Calculated properties

Crystal; Symmetry; Theory; Calculated lowest direct band-gap energy E_dir [eV]
monoclinic Ba2BiSb3Se8; Cm; HSE06+D3(BJ); 1.041